DFT results

1. tetragonal BiZrLi (space group P4/nmm, No. 129), on the lattice of ScZrBi: MACE-MPA-0 (machine-learned potential) (remark: without LO-TO splitting) highest zone-center phonon frequency 249 cm⁻¹
2. monoclinic HfTlS2Cl (space group P21/m, No. 11), +3% uniaxial strain along [010]: HSE06 computed band gap 2.22 eV
3. orthorhombic AlB2N3 (space group Imm2, No. 44), at 2 GPa: BEEF-vdW volume 7.3 Å³ per atom
4. CaH2CdO2Cl2 (space group P3m1): PBEsol elastic constant C33 42.93 GPa, elastic constant C44 12.40 GPa, Poisson's ratio (Hill average) 0.333, longitudinal speed of sound in a polycrystal 4.297 km/s, transverse speed of sound in a polycrystal 2.151 km/s, elastic Debye temperature 290.9 K